{"formula": "Ba2Si", "sg": "Pnma", "xc": "DFT (PBE)", "volume [A^3/atom]": 39}
{"formula": "monoclinic TiSi2O6", "sg": "C2", "case": "(100) biaxial strain, ε = -0.5%", "xc": "DFT (PBE)", "remark": "doubtful", "hole eff. mass (directional harmonic avg.) [m0]": 3.073}
{"formula": "cubic KLaHfPbO6", "sg": "F-43m", "xc": "DFT (PBE)", "remark": "doubtful", "hole eff. mass (directional harmonic avg.) [m0]": 1.417}
{"formula": "monoclinic BaSb2", "sg": "P21/m", "case": "uniaxial [010] strain of +1.5%", "xc": "PET-MAD-S 1.6 (machine-learned potential)", "E(ε) − E(0) [meV/atom]": 1.038, "uniaxial normal stress (compression negative) [GPa]": 0.612}
{"formula": "trigonal elemental selenium (Se)", "sg": "P3121", "case": "(0001) biaxial strain, ε = -0.8%", "xc": "PBE+D3(BJ)", "E(ε) − E(0) [meV/atom]": 0.383, "average in-plane stress (σxx + σyy)/2 (tensile > 0) [GPa]": -0.255}
{"formula": "monoclinic TiV3O8", "sg": "P2/m", "case": "(001) biaxial strain, ε = +1%", "xc": "SevenNet-0 (machine-learned potential)", "E(ε) − E(0) [meV/atom]": 1.427, "average in-plane stress (σxx + σyy)/2 (tensile > 0) [GPa]": 2.220}
{"formula": "trigonal YScAlN3", "sg": "P3m1", "xc": "DFT (PBEsol)", "remark": "doubtful: the gap is so narrow that the bands may be inverted", "hole eff. mass (directional harmonic avg.) [m0]": 0.427}
{"formula": "tetragonal Ti2PtCo", "sg": "P4/mmm", "xc": "PET-OMat-S (machine-learned potential)", "single-crystal elastic constant C11 [GPa]": 183.6, "single-crystal elastic constant C12 [GPa]": 186.9, "single-crystal elastic constant C13 [GPa]": 141.5, "single-crystal elastic constant C33 [GPa]": 210.9, "single-crystal elastic constant C44 [GPa]": 33.76}
{"formula": "GeSiO4", "sg": "F-43m", "xc": "DFT (PBE)", "lowest zone-centre optic mode frequency (negative when imaginary) [cm-1]": -129.6, "one-third of the trace of the high-frequency dielectric tensor": 2.178, "directionally averaged long-wavelength refractive index": 1.476, "birefringence (ne − no)": 0.000}
{"formula": "rhombohedral InAlO3", "sg": "R3m", "xc": "GW (G0W0 from PBEsol)", "computed band-gap energy [eV]": 4.0}
{"formula": "hexagonal Ti3V2Ge3", "sg": "P63/mcm", "case": "uniaxial [0001] strain of -0.8%", "xc": "DFT (PBE)", "DOS within ~0.4 eV of EF [states/eV per atom]": 0.756, "E(ε) − E(0) [meV/atom]": 1.003, "uniaxial normal stress (compression negative) [GPa]": -2.525}
{"formula": "rhombohedral ordered CdS0.5Se0.5", "sg": "R3m", "case": "(0001) biaxial strain, ε = +2%", "xc": "mBJ", "computed band-gap energy [eV]": 2.1}